Calculations on HfZrTaSe6 (R3) with HSE12s yield a calculated Eg of 0.00 eV.

Calculations on the (101̄0) surface plane of pentacopper silicide (P6̄2m) (7.6 Å slab) with HSE06 yield a calculated Eg of 0.00 eV.

With optB88-vdW, we obtain for the (0001) surface plane of MoPt₃Pd₃ (P6₃/m) (6.7 Å slab) a calculated Eg of 0.00 eV.

Calculations on the (100) surface plane of CsCNSe (Pnma) (12.1 Å slab) with BLYP yield a calculated Eg of 3.68 eV.

Calculations on the (110) surface plane of MoMnIrSi (F4̄3m) (4.2 Å slab) with vdW-DF (remark: doubtful) yield a calculated Eg of 0.00 eV.

With EV93, we obtain for a 2D sheet of AsSeCl (C2/m) (number of layers: 3) a calculated Eg of 1.30 eV.

Calculations on the (010) surface of AgZnInSe3 (Cm) (6.2 Å film) with PBEsol yield a calculated Eg of 1.14 eV.

With PBEsol, we obtain for Sc₄Co₂Au (R3̄m) a calculated Eg of 0.00 eV.

With HISS+SOC, we obtain for the (100) surface plane of LaRuCoB₂ (I4̄m2) (11.3 Å slab) a calculated Eg of 0.00 eV.

With PBEsol, we obtain for Pb₄Cd₃TeS₂Se₄ (Cm) (remark: doubtful: the cells may differ in a second way, such as a distortion that only some of them made, so their differences needn't come from the stated change) a calculated Eg of 0.44 eV.

Calculations on the (100) surface of AgCu2Al (Pmmn) (8.6 Å film) with HSE06 yield a calculated Eg of 0.00 eV.

With HSEsol, we obtain for the (100) surface plane of Y₂PdGe (P2₁/m) (10.8 Å slab) a calculated Eg of 0.00 eV.

With HISS+SOC, we obtain for the (112̄0) surface plane of ScInSe₂ (R3m) (5.7 Å slab) a calculated Eg of 1.81 eV.

Calculations on the (10-10) surface of Au3Cu (R-3m) (8.2 Å film) with HSE06 yield a calculated Eg of 0.00 eV. Measurements on bulk Au3Cu (ordered L1_2, Pm-3m) find a band gap of 0 eV (metallic, no gap).

Calculations on the (110) surface of Mg4Ag5Sn (P4/mmm) (7.2 Å film) with HSE06 yield a calculated Eg of 0.00 eV.

With HSE12s, we obtain for Ti₂Si (I4/mcm) a calculated Eg of 0.00 eV.